Calculated properties

At the PBEsol ΔSCF on r²SCAN+rVV10 geometries level, an In atom (bonded to 3 N) of gaseous tris(dimethylamido)indium (In(NMe2)3) (free molecule) (remark: its lab check passed, but lacked some of these elements) shows a core-level In 3d5/2 binding-energy shift (relative to In bonded to 3 C in gaseous InMe3) of -0.44 eV.
According to r²SCAN ΔSCF on r²SCAN+rVV10 geometries, an In atom (in C2H6In; bonded to 2 C, and to 2 O of the surface) of the adsorbed product of the step O-H* + InMe3 → O-InMe2* + CH4 on α-cristobalite SiO$_2$(101) surface with 4.9 single silanol groups per nm² (θ = 0.61 nm⁻²) (remark: not checked against measurements; the product may have lower forms) has a core-level In 3d5/2 binding-energy shift (relative to In bonded to 3 C in gaseous InMe3) of -0.03 eV, an initial-state part of the In 3d5/2 shift (relative to In bonded to 3 C in gaseous InMe3) of 0.57 eV and a final-state (screening) part of the In 3d5/2 shift (relative to In bonded to 3 C in gaseous InMe3) of -0.60 eV.
According to HSE06 ΔSCF on r²SCAN+rVV10 geometries, a surface In atom (bonded to 3 O, and to Ru of the adsorbate; 0.7 Å below the adsorbate-free surface's top heavy atom) beside intact adsorbed RuCp2 on clean surface of InGaZnO$_4$ in the amorphous phase (θ = 0.86 nm⁻²) (remark: its lab check passed, but had no case like this; one small patch, and a learned potential made the glass; a bond of the surface opens) has a core-level In 3d5/2 binding-energy shift (relative to the substrate's own line) of -0.42 eV.
According to r²SCAN ΔSCF on r²SCAN+rVV10 geometries, an In atom (in CH3In; bonded to C, and to 4 Mo of the surface) of reacted InMe3 (split into CH3In (on Mo) and 2 × CH3 (on Mo)) on Mo(110) (clean surface) (θ = 0.89 nm⁻²) (remark: not checked against measurements; other products may be lower) has a core-level In 3d5/2 binding-energy shift (relative to In bonded to 3 C in gaseous InMe3, after adding the adsorbate-free surface's work function) of -2.43 eV, an initial-state part of the In 3d5/2 shift (relative to In bonded to 3 C in gaseous InMe3, after adding the adsorbate-free surface's work function) of 0.91 eV and a final-state (screening) part of the In 3d5/2 shift (relative to In bonded to 3 C in gaseous InMe3, after adding the adsorbate-free surface's work function) of -3.34 eV.